1. gas-phase reaction VOI3 → VOI2 + I: PBE0-D3(BJ) d(V-I) to the leaving ligand in the reactant 2.491 Å, total Wiberg-Mayer bond order to the leaving ligand 1.06, relaxed stretching force constant of the bond being broken 183 N/m, q_Bader(leaving ligand) in the reactant -0.35 e, unrelaxed electronic dissociation energy 233 kJ mol⁻¹